Formula; Case; Method; Remark; Result
gas-phase addition W((CH3)3CN)2(N(CH3)2)2 + HCl → W((CH3)3CNH)((CH3)3CN)(N(CH3)2)2Cl; -; ωB97M-V//ωB97X-D3(BJ); -; "Eckart tunneling coefficient of the highest-lying transition state at 100 °C 1; Eckart tunneling coefficient of the highest-lying transition state at 200 °C 1; Eckart tunneling coefficient of the highest-lying transition state at 300 °C 1; Eckart tunneling coefficient of the highest-lying transition state at 400 °C 1"
Br-terminated Ge(100)-(2×1) (one Br per dimer atom); "etch step (*Ge)2GeBr2 → the surface without it + GeBr2(g) (GeBr2 leaving; once the site has reacted with 1 Br2), computational cell spanning 1.28 nm² in the surface plane"; r2SCAN+rVV10; "includes the strain of a crowded layer; its k-points omit Γ, so the gap may be too wide; one ligand starts as a bridge to another atom; other bonds change too"; "position of the slab's highest occupied electronic level after the step and loss of any gaseous product (vacuum level set to zero) -6.14 eV; slab LUMO energy vs. vacuum after reaction, with any gas-phase product removed -5.73 eV"
bare Al(111); ordered monolayer of the carboxylic acid C12H24O2 (R-COOH → RCOO* + ½ H2, R = undecyl), 3.63 molecules per nm², 1 per cell; BEEF-vdW on rev-vdW-DF2 geometries; "not checked against measurements; a thicker slab binds a little more weakly"; SAM formation energy per molecule vs the unfunctionalized surface and gas-phase precursor (negative if exothermic) -2.40 eV
otherwise H-terminated Si(110); band of the Si-H stretch of SiH bonded to three Si (one mode per cell) beside the reacting site before the step H2O(g) → OH* + H* (at two bonded surface atoms (bare Si and bare Si)), cell covering 1.3 square nanometres; rev-vdW-DF2; -; band position (harmonic approximation) 2064 cm⁻¹